Simulation summary

We ran r2SCAN on TiNbFe4 in F-43m (element: Fe) and found that its site-to-site spread in ⁵⁷Fe isomer shift (δ_max − δ_min) is 0.00 mm/s and its ΔE_Q(⁵⁷Fe) is 0.88 mm/s.